{"formula": "tetragonal GeS2", "sg": "I-42d, #122", "xc": "PBE+D3(BJ)", "second-order elastic constant C33 [GPa]": 50.18, "second-order elastic constant C44 [GPa]": 32.25}